DFT results

We ran r²SCAN on LaScCu2O2Te2 (P4mm, No. 99) (in the unit cell of YScCu2O2Te2) and found that its lowest ω_opt(Γ) (< 0 if imaginary) is 53.33 1/cm. When Hg2Zn2SSe3 (R3m, No. 160) is calculated with r²SCAN, the lowest ω_opt(Γ) (< 0 if imaginary) is 15.84 1/cm. We ran PET-MAD-S 1.6 (machine-learned potential) on Zr4TiNb3Ge4 (I-42m, No. 121) and found that its lowest ω_opt(Γ) (< 0 if imaginary) is 82.20 1/cm. We ran PBEsol on AlCu (P6/mmm, No. 191) ([1-100] axis strained uniaxially by +2.4%) and found that its lowest ω_opt(Γ) (< 0 if imaginary) is 75.94 1/cm. When CaSnSeO6 (P312, No. 149) is calculated with HISS+SOC, the lowest ω_opt(Γ) (< 0 if imaginary) is 144.3 1/cm. When tetragonal SiS2 (I-42d) is calculated with PET-OMat-S (machine-learned potential), the lowest ω_opt(Γ) (< 0 if imaginary) is 108.0 1/cm. When Zn2AlNO2 (Cmc2_1, No. 36) is calculated with PET-OMat-S (machine-learned potential), the lowest ω_opt(Γ) (< 0 if imaginary) is 109.1 1/cm, the lattice thermal conductivity at 300 K, averaged over x, y and z is 19.82 W/m·K and the κ_l,avg (300 K, no isotope scattering) is 20.96 W/m·K. When SrPdP (I4_1md, No. 109) ([100] axis strained uniaxially by -1%) is calculated with PBEsol, the lowest ω_opt(Γ) (< 0 if imaginary) is 103.2 1/cm. When ZnSnPAs (R3m, No. 160) is calculated with MACE-MPA-0 (machine-learned potential), the lowest ω_opt(Γ) (< 0 if imaginary) is 58.93 1/cm. We ran vdW-DF2 on VNO2F6 (Cmmm, No. 65) and found that its lowest ω_opt(Γ) (< 0 if imaginary) is 26.57 1/cm. When SnSiC (P-3m1, No. 164) ([1-100] axis strained uniaxially by -1.5%) is calculated with SevenNet-0 (machine-learned potential), the lowest ω_opt(Γ) (< 0 if imaginary) is 55.21 1/cm. When Ru2RhAl3 (Cmmm, No. 65) is calculated with SevenNet-l3i5 (machine-learned potential), the lowest ω_opt(Γ) (< 0 if imaginary) is 93.73 1/cm. We ran r²SCAN on CsK3Zn2Se4 (Cm, No. 8) and found that its lowest ω_opt(Γ) (< 0 if imaginary) is 56.75 1/cm, its ε_∞ (isotropic average) is 3.993 and its orientationally averaged refractive index in the long-wavelength limit is 1.998. When In4PAs2Sb (R3m, No. 160) is calculated with PET-OMat-S (machine-learned potential), the lowest ω_opt(Γ) (< 0 if imaginary) is 28.84 1/cm, the lattice thermal conductivity at 300 K, averaged over x, y and z is 7.456 W/m·K, the κ_ph(300 K) perpendicular to the c axis is 8.270 W/m·K, the lattice thermal conductivity κ_L along c at 300 K is 5.829 W/m·K and the κ_l,avg (300 K, no isotope scattering) is 7.472 W/m·K. We ran PBEsol on CoSnSi (P21/m) and found that its lowest ω_opt(Γ) (< 0 if imaginary) is 96.52 1/cm. We ran PBEsol on Sn2GaO (R3m, No. 160) and found that its lowest ω_opt(Γ) (< 0 if imaginary) is 26.62 1/cm.